Computed values

ordered Ba0.5Sr0.5Se0.75Te0.25 (I4/mmm, #139) (at p = 8 GPa) was studied in HSE06, where its CBM effective mass equals 0.34 m_0.
cesium sodium scandium chloride double perovskite (lattice parameters set to Cs2NaTbCl6 values) was studied in PBEsol+U+D3(BJ) (remark: doubtful), where its CBM effective mass equals 2.86 m_0.
MgNa2SnS4 (P-42m, #111) (lattice parameters set to MgAg2SnS4 values) was studied in PBEsol, where its CBM effective mass equals 0.29 m_0.
Within MGGAC, Ag3LaGa2O6 (C2/m) is found to have a CBM effective mass of 0.43 m_0.
Within rMS-RPBEl, tellurium dioxide (C2/c, #15) is found to have a CBM effective mass of 0.46 m_0.
Within rVV10, Si2H8N2 (P21/c, #14) (at p = 2 GPa) is found to have a CBM effective mass of 0.60 m_0.
NaClF (I4/mmm, #139) ((110) in-plane biaxial strain of -1.6%) was studied in PBEsol+D3(BJ), where its CBM effective mass equals 0.96 m_0.
YOI (R-3m) (+1.2% biaxial strain in the (0001) plane) was studied in r²SCAN+D3(BJ), where its CBM effective mass equals 1.24 m_0.
ordered Zn0.2Cd0.8S0.6Se0.4 (R3m, #160) was studied in optB88-vdW, where its CBM effective mass equals 0.10 m_0.
Within rev-vdW-DF2, Hf3Br2Cl4 (P3m1, #156) ((0001) in-plane biaxial strain of -1.5%) is found to have a CBM effective mass of 0.51 m_0.
Within r2SCAN, ordered AlP0.125As0.625Sb0.25 (R3m, #160) ((11-20) in-plane biaxial strain of -0.5%) (remark: doubtful) is found to have a CBM effective mass of 0.35 m_0.
Within r2SCAN, Bi2Si3O9 (P63/m, #176) is found to have a CBM effective mass of 0.85 m_0.
Li3BiO4 (I-42m, #121) was studied in PBEsol, where its CBM effective mass equals 0.46 m_0.
Within TASK, La2PbTiO6 (R3, #146) is found to have a CBM effective mass of 4.74 m_0.
SnBrI (Pnma) was studied in optB88-vdW (remark: doubtful), where its CBM effective mass equals 0.44 m_0.
Within r2SCAN, tialite (aluminium titanate) (+1% [001] uniaxial strain) is found to have a CBM effective mass of 2.50 m_0.
Within HSE06, La2YIn3Te6 (C2/m, #12) (remark: doubtful) is found to have a CBM effective mass of 0.54 m_0.
Within GLLB-SC, ordered Hg0.5Zn0.5S0.5Se0.5 (P63mc, #186) is found to have a CBM effective mass of 0.07 m_0.
Within r²SCAN+D3(BJ), C26H26Br2N2S3 (P-1, #2) is found to have a CBM effective mass of 1.80 m_0.
Within LDA, monoclinic benzene (C6H6) (P21/c) (at 2 GPa) is found to have a CBM effective mass of 1.00 m_0.
Within r2SCAN, ordered Mg0.5Hg0.5Te (Amm2, #38) is found to have a CBM effective mass of 0.08 m_0.
Within rVV10, carbon dioxide (Pbcn, #60) is found to have a CBM effective mass of 0.71 m_0.
Within PBEsol, MnZnF4 (Pnc2) (remark: not the ground state) is found to have a CBM effective mass of 0.46 m_0.
Ca2MgO3 (P-3m1, #164) was studied in HSE06, where its CBM effective mass equals 0.65 m_0.